[r2SCAN+U] FrCoFeF6 in Imma, no. 74: field gradient Vzz (Fe) = 4.37 ×10²¹ V/m², field gradient's asymmetry (Fe) = 0.15